Simulation summary

Calculations on ZrTiS4 (P-3m1) with PBE+D3(BJ) yield a volume of 20.0 Å³/atom.

Calculations on a sheet of PtSSe (two monolayers in the same orientation, selenium above sulfur) with HSE (remark: doubtful) yield an ionization energy of 6.86 eV.

With GGA-PBE, we obtain for GeO$_{8}$SiZr$_{2}$ (I$\bar{4}$) a mean electron effective mass of 1.58 m_e.

Calculations on WSiC2 (P63mc) with MACE-MPA-0 (machine-learned potential) yield a volume of 11.5 Å³/atom.